DFT results

According to DFT-LDA, TaRu3 in Pm-3m has a density of states within about 0.4 eV of the Fermi level of 1.121 states/eV per atom.

According to HSE06 hybrid DFT, a neutral lutetium vacancy defect (v(Lu)) (site 2 of 2) in YLu2ScO6 in R3 (30-atom cell, from the pure elements) (remark: doubtful: it includes the strain energy of another functional's geometry) has a formation energy of 14.97 eV.

According to HSE03, a neutral strontium interstitial (Sr(i)) in SrLaGa2 in P-1 (32-atom cell) has a density of states within about 0.4 eV of the Fermi level of 0.567 states/eV per atom.

According to DFT (PBEsol), AgBi3O4Br2 in Amm2 (remark: doubtful) has a hole mass (harmonic mean over directions) of 3.594 m_e.